First-principles data

1. NaYPt2As2 (space group P63/mmc, hexagonal): r²SCAN average volume per atom 21.0 A^3/atom